{"formula": "KNaCl2", "sg": "No. 59", "xc": "r²SCAN+rVV10", "magnetization M [μ_B/atom]": 0.00}